Computed values

Q: What does ωB97X-D3(BJ) give for an intermediate complex in the ligand exchange MoOF$_{4}$ + AlI$_{3}$ → MoOF$_{3}$I + AlFI$_{2}$ in the gas phase (S = 0, old bonds retained and new bonds formed, not on the reaction path)?
A: The aluminum–fluorine distance for the bond that the reaction forms is 1.82 Å and the Mayer bond order (MBO) of the Al–F bond created during the reaction is 0.56.

Q: What does ωB97X-V give for an intermediate in the gas-phase exchange of ligands between MoF5 and AlCl3 to give MoClF4 and AlCl2F (doublet, with both the old and the new bonds)?
A: The aluminum–fluorine distance for the bond that the reaction forms is 1.78 Å and the Mayer bond order (MBO) of the Al–F bond created during the reaction is 0.64.

Q: What does ωB97X-D3(BJ) give for gaseous AlF2 (name: aluminium difluoride)?
A: The centre-to-ligand Al–F distance is 1.653 Å and the θ_F-Al-F is 119 °.

Q: What does B3LYP-D4/C-PCM give for the second transition state in the aqueous cleavage of the Al-F bond of AlF2(H2O)3-F by HF (3 further explicit waters, etchant at 1 mol/L, a path on which the metal first binds the new group; at this point: Al-F breaks and H transfer)?
A: The internuclear distance of the scissile Al–F bond to the leaving group is 2.610 Å and the imaginary frequency (absolute value) is 71 cm-1.

Task: estimate the ωB97X-D3(BJ) result for gaseous AlF(OH)2⁺ (doublet, cation of: fluorodihydroxoaluminium).
Answer: distance between the aluminum and fluorine atoms 1.603 Å, centre-to-ligand Al–O distance 1.722 Å, F–Al–O angle 138 ° and θ_O-Al-O 84 °

Task: estimate the ωB97X-D3(BJ) result for the reactant complex (RC) for the ligand-exchange reaction WOF$_{4}$ + AlH$_{3}$ → WH(O)F$_{3}$ + AlH$_{2}$F in the gas phase (S = 0).
Answer: aluminum–fluorine distance for the bond that the reaction forms 3.38 Å and Mayer bond order (MBO) of the Al–F bond created during the reaction 0.00

Task: estimate the ωB97X-D3(BJ) result for gaseous AlF2Cl⁻ (doublet, anion of: chlorodifluoroaluminium).
Answer: centre-to-ligand Al–F distance 1.702 Å, distance between the aluminum and chlorine atoms 2.213 Å, smallest chlorine–aluminum–fluorine angle 107 °, largest Cl–Al–F bond angle 108 ° and θ_F-Al-F 109 °

Q: What does ωB97X-D3(BJ) give for gaseous AlF3(NCMe)⁻ (doublet, anion of: (acetonitrile)trifluoroaluminium)?
A: The centre-to-ligand Al–F distance is 1.694 Å, the distance between the aluminum and nitrogen atoms is 1.857 Å, the minimum bond angle θ(F–Al–F) is 109 °, the maximum bond angle θ(F-Al-F) is 110 °, the smallest fluorine–aluminum–nitrogen angle is 108 ° and the largest F–Al–N bond angle is 112 °.

Q: What does PBE0-D3(BJ) give for gaseous AlF3(NH2Me)?
A: The R(Al-F), central atom-ligand is 1.657 Å, the R(Al-N), central atom-ligand is 1.981 Å, the IAO atomic charge at the Al centre is 1.63 e and the q$_{Bader}$(Al), central atom is 2.56 e.

Task: estimate the ωB97X-D3(BJ) result for the transition structure for formation of SiF$_{3}$CH$_{3}$ and Al(CH$_{3}$)$_{2}$F via gas-phase ligand exchange of SiF$_{4}$ with Al(CH$_{3}$)$_{3}$ (on the singlet surface).
Answer: r_Al–F (forming bond) 1.96 Å and Mayer bond order (MBO) of the Al–F bond being formed 0.36